According to GGA-PBEsol, Ca2Li8As3P (space group Pm) has a formation energy per atom of -0.85 eV per atom.

At the HSE level, MgSSc3 (space group Pm-3m) shows a formation energy per atom of -0.79 eV per atom.

At the TM level, zirconium oxide (space group P4/nbm) (remark: doubtful: it includes the strain energy of another functional's geometry) shows a formation energy per atom of -3.53 eV per atom. As measured, ZrO2 (baddeleyite, P21/c) has a formation enthalpy of -258.2 kcal/mol.

According to r²SCAN+rVV10, Al3NiPt2 (space group R3m) has a formation energy per atom of -0.67 eV per atom.

At the GGA-PBEsol level, HfZr2 (space group P6/mmm) shows a formation energy per atom of -0.04 eV per atom.

At the AM05 level, Co3GeSc2 (space group P63/mmc) shows a formation energy per atom of -0.56 eV per atom.

At the PET-OMat-S (machine-learned potential) level, Ca4NiS6 (space group R-3c) shows a formation energy per atom of -1.49 eV per atom.

According to HSE, Ag4Pt (space group I4/m) has a formation energy per atom of -0.02 eV per atom.

At the GGA-PBEsol level, AlCuIrNb (space group F-43m) shows a formation energy per atom of -0.49 eV per atom.

At the PET-OMAD-S (machine-learned potential) level, Cu2HgS2SiTe2 (space group Fmm2) shows a formation energy per atom of -0.21 eV per atom.

According to HSE, Cd2Hg2S3Se (space group Pm) has a formation energy per atom of -0.49 eV per atom.

According to MACE-MPA-0+D3(BJ) (machine-learned potential), Hf2PtS6 (space group C2/m) has a formation energy per atom of -1.20 eV per atom.

At the HSE level, MnPt6Zn5 (space group Cmmm) (remark: not the ground state; doubtful: it includes the strain energy of another functional's geometry) shows a formation energy per atom of -0.73 eV per atom.

According to PET-OMAD-S (machine-learned potential), BaGaIrSr (space group R3m) has a formation energy per atom of -0.39 eV per atom.

At the HSE level, MoPt2 (space group Immm) (remark: doubtful: it includes the strain energy of another functional's geometry) shows a formation energy per atom of -0.42 eV per atom.

At the r²SCAN level, AsMo2P2 (space group Cm) shows a formation energy per atom of -0.46 eV per atom.

According to SevenNet-0 (machine-learned potential), NbNi4Pt (space group F-43m) has a formation energy per atom of -0.32 eV per atom.

At the r²SCAN level, AuAgIn (space group I4mm) (remark: doubtful: it includes the strain energy of another functional's geometry) shows a formation energy per atom of -0.06 eV per atom.

At the r²SCAN level, BFeY (space group P4/nmm) (remark: doubtful: it includes the strain energy of another functional's geometry) shows a formation energy per atom of -0.28 eV per atom.

At the PET-OMat-S (machine-learned potential) level, ordered Mg0.8Zn0.2In (space group P-1) shows a formation energy per atom of -0.06 eV per atom.

According to BEEF-vdW, BiLaO3 (space group Pnma) (remark: doubtful: it includes the strain energy of another functional's geometry) has a formation energy per atom of -2.39 eV per atom.

At the r²SCAN+D3(BJ) level, a two-dimensional structure of MoSe6V2 (space group C2/m) (1-layer) shows a formation energy per atom of -0.63 eV per atom.

According to GGA-PBEsol, Hf2ZrZnP (space group Cmc21) has a formation energy per atom of -0.64 eV per atom.

At the r²SCAN level, AgCu2Pt (space group P4/mmm) shows a formation energy per atom of -0.06 eV per atom.